First-principles data

1. 2Ga+1Al-backed N dangling-bond trap near Si3N4 on polar-face Al0.25Ga0.75N, 1.0 Å into the Al0.25Ga0.75N from interface 2, the N face, (000-1), of Al0.25Ga0.75N against Si3N4, total charge 0, reaction: N-H + H′2 → N-H′ + HH′: r²SCAN (remark: one path at one site in one model; an end point may not be fully relaxed; more than one step, with one saddle converged; not checked against measurements) forward activation energy 1.57 eV
2. Si dangling bond (back-bonded to two Ge and one O) near the HfO2/SiO2/Si0.75Ge0.25(001) interface with Si0.75Ge0.25 strained to Si, 0.4 Å into the Si0.75Ge0.25 from interface 4, the lower (001) face of Si0.75Ge0.25 against SiO2, total charge 0, reaction: among the atoms of Si• + H2S, a step that breaks Hf-S and forms Si-S and Hf-H: RPBE (remark: one path at one site in one model; a more direct path may be much lower; not checked against measurements) forward activation energy 0.48 eV, barrier height for the reverse reaction 0.15 eV
3. an O vacancy near the interface of amorphous SiO2 on amorphous InGaZnO4 (model 2), 2.3 Å into the amorphous InGaZnO4 from interface 1, total charge 0, reaction: the O vacancy + H2 → 2 H on its cations: HSE06 (remark: one path at one site in one model; not checked against measurements) forward activation energy 0.94 eV, barrier height for the reverse reaction 1.70 eV, ΔE_rxn -0.75 eV
4. oxygen vacancy near the a-HfO2/a-SiO2 interface, 0.3 Å into the amorphous HfO2 from interface 1, total charge 0, reaction: the O vacancy + H2 → 2 H on its cations: r2SCAN+rVV10 (remark: one path at one site in one model; the H2 is bound to the site; the reactants have a lower arrangement; not checked against measurements) forward activation energy 0.19 eV, ΔE_rxn -1.18 eV
5. threefold-coordinated Si with two C and one N neighbours and an unpaired dangling bond, near the nitrided SiO2/4H-SiC(11-20) interface, 0.6 Å into the 4H-SiC from interface 2, total charge 0, reaction: Si-H + HF → Si-F + H2: RPBE (remark: one path at one site in one model; not checked against measurements) forward activation energy 1.12 eV, barrier height for the reverse reaction 1.88 eV, ΔE_rxn -0.76 eV
6. O vacancy near the interface of La-doped HfO2/SiO2 on Si(001), 0.3 Å into the amorphous SiO2 from interface 3, the second interface of SiO2 with HfO2, total charge +1, reaction: H in the O vacancy → the vacancy + H on a nearby anion: r²SCAN (remark: one path at one site in one model; not checked against measurements) forward activation energy 2.37 eV, barrier height for the reverse reaction 0.27 eV, ΔE_rxn 2.10 eV
7. SiO2/Si(110), Si dangling bond (backed by three Si, a centre of the Pb family) near the interface, 0.7 Å into the Si from interface 2, total charge 0, reaction: Si• + HF → Si-F + H: HSE06 (remark: one path at one site in one model; the released atom ends up bonded, not free; an end point may not be fully relaxed; more than one step, with one saddle converged; the path dips below its start; not checked against measurements) forward activation energy 0.78 eV
8. SiO2 on Si0.75Ge0.25(001) strained to Si, Si dangling bond (backed by two Si and one Ge, a centre of the Pb family) near the interface, 0.9 Å into the Si0.75Ge0.25 from interface 1, total charge 0, reaction: Si-H → bare Si + H in a nearby bond: HSE06 (remark: one path at one site in one model; more than one step, with one saddle converged; this method missed its lab check) forward activation energy 2.57 eV
9. oxygen vacancy near the a-Al2O3/a-InGa3Zn2O8 interface, 4.9 Å into the amorphous InGa3Zn2O8 from interface 1, total charge 0, reaction: the O vacancy + H2 → 2 H on its cations: r²SCAN (remark: one path at one site in one model; not checked against measurements) forward activation energy 0.81 eV, barrier height for the reverse reaction 1.05 eV, ΔE_rxn -0.24 eV
10. oxygen vacancy near the a-HfO2/a-InGa3Zn2O8 interface, 6.3 Å into the amorphous InGa3Zn2O8 from interface 1, total charge 0, reaction: the O vacancy + H2 → 2 H on its cations: HSE06 (remark: one path at one site in one model; an end point may not be fully relaxed; the path dips below its start; not checked against measurements) forward activation energy 0.71 eV, ΔE_rxn -0.57 eV
11. oxygen vacancy near the a-HfO2/a-InGaZn4O7 interface, 0.2 Å into the amorphous HfO2 from interface 1, total charge +1, reaction: H in the O vacancy → the vacancy + H on a nearby anion: HSE06 (remark: one path at one site in one model; not checked against measurements) forward activation energy 2.22 eV
12. dangling bond of Ge3≡Ge• type near the Ge(001)/GeO2 interface, 0.9 Å into the Ge from interface 1, total charge -1, reaction: Ge-H + H in a bond of the channel → bare Ge + H2: r²SCAN (remark: one path at one site in one model; the bonds that change differ from those named; not checked against measurements) forward activation energy 0.49 eV, barrier height for the reverse reaction 1.61 eV, ΔE_rxn -1.12 eV
13. a regular Al-O bond near the interface of amorphous Al2O3 on amorphous InGaZn4O7, 0.9 Å into the amorphous Al2O3 from interface 1, total charge 0, reaction: Al-O + H2 → Al-H + H-O: r2SCAN+rVV10 (remark: one path at one site in one model; the reactants have a lower arrangement; not checked against measurements) forward activation energy 0.89 eV, ΔE_rxn 0.51 eV
14. single O vacancy in the near-interface region of an amorphous Al2O3/(-201)-oriented β-Ga2O3 structure, 5.0 Å into the amorphous Al2O3 from interface 1, total charge +1, reaction: H in the O vacancy → the vacancy + H on a nearby anion: HISS (remark: one path at one site in one model; the reactants have a lower arrangement; not checked against measurements) forward activation energy 2.91 eV, ΔE_rxn 2.18 eV
15. 2Si+1Ga-backed N dangling-bond trap near Si3N4 on polar-face GaN, 1.5 Å into the amorphous Si3N4 from interface 1, the Ga face, (0001), of GaN against Si3N4, total charge 0, reaction: N-H → bare N + H on a nearby anion: RPBE (remark: one path at one site in one model; not checked against measurements) forward activation energy 0.31 eV, barrier height for the reverse reaction 0.19 eV, ΔE_rxn 0.13 eV
16. Si DB with N_2O backbonding near the Si2N2O/Si(001) interface, 3.4 Å into the amorphous Si2N2O from interface 2, total charge 0, reaction: Si-F + H2O → Si-OH + HF: HISS (remark: one path at one site in one model; not checked against measurements) forward activation energy 1.63 eV